{"compound": "monoclinic MnFeB2", "space_group": "P2_1/m", "method": "DFT (r2SCAN)", "local magnetic moment on Mn [μB]": 2.16, "local magnetic moment on Fe [μB]": 2.17}
{"compound": "cubic NbFe4Ni", "space_group": "F-43m", "method": "DFT (r2SCAN)", "local magnetic moment on Nb [μB]": -0.82, "local magnetic moment on Fe [μB]": 2.47, "local magnetic moment on Ni [μB]": 0.70}
{"compound": "monoclinic Tl3PaBr7", "space_group": "Cm", "method": "r²SCAN+rVV10", "local magnetic moment on Pa [μB]": 0.96}
{"compound": "MgIrCu", "space_group": "Imma", "method": "DFT (r2SCAN)", "local magnetic moment on Ir [μB]": 0.32}
{"compound": "orthorhombic Y2FeSi", "space_group": "Amm2", "method": "DFT (r2SCAN)", "local magnetic moment on Fe [μB]": 2.77, "local magnetic moment on Si [μB]": 0.06}
{"compound": "tetragonal Ti4CrRh3", "space_group": "P4/mmm", "method": "DFT (r2SCAN)", "local magnetic moment on Cr [μB]": 1.23}
{"compound": "V2Co5GaB2", "space_group": "P4/mbm", "method": "DFT (r2SCAN)", "local magnetic moment on V [μB]": 0.74, "local magnetic moment on Ga [μB]": -0.03, "local magnetic moment on B [μB]": -0.06}
{"compound": "monoclinic CrHfSe4", "space_group": "C2/m", "method": "r²SCAN+rVV10", "local magnetic moment on Cr [μB]": 2.74}
{"compound": "monoclinic Tl2InPuBr8", "space_group": "P2/m", "method": "r²SCAN+rVV10", "local magnetic moment on Pu [μB]": 4.80}
{"compound": "Rb2EuBr4", "space_group": "Pbam", "method": "r²SCAN+rVV10", "local magnetic moment on Eu [μB]": 6.89}
{"compound": "monoclinic C8H8CuN6O4", "space_group": "P2_1/c", "method": "r²SCAN+rVV10", "local magnetic moment on Cu [μB]": 0.58}
{"compound": "tetragonal La5Sc4", "space_group": "I4/mmm", "method": "DFT (r2SCAN)", "local magnetic moment on Sc [μB]": 0.41}